First-principles data

formula & system & functional & remark & result \\
\hline
the gas-phase dissociative ionization e⁻ + RuF2(OH) → RuF(OH)⁺ + F + 2 e⁻ & - & PBE0-D3(BJ)//ωB97X-D3(BJ) & not checked against measurements; a ground state's spin is unsure & thermochemical threshold energy at 0 K 12.92 eV \\
P42/nmc tetragonal HfO$_{2}$ containing 3.12% gadolinium and 3.12% tantalum on the metal sites & stress-free, one quasi-random Hf30GdTaO64 cell & r²SCAN+rVV10 & the atoms moved further after the cell was relaxed, which leaves some stress & effective coordination number of O 3.2; mean bond length of O 2.129 Å \\
substitutional Si on the Rh site at the Σ3 (111)[1$\bar{1}$0] symmetric tilt grain boundary of CsCl-type RhAl & one solute atom per 0.61 nm² & RPBE & not checked against measurements; the fracture surfaces are metastable & Rice-Wang change in the work of separation per solute atom (negative if embrittling) (solute at its most stable site on either fracture surface) -1.13 eV \\
Cl on the Ni site at the (011) twin boundary in MnP-type NiSi & 3.01 solute atoms per nm² & DFT-r2SCAN & - & shortest Cl-Ni distance 2.20 Å; shortest Cl-Si distance 2.23 Å; Bader charge of the Cl solute -0.83 e; expansion normal to the boundary, relative to the clean one 0.49 Å \\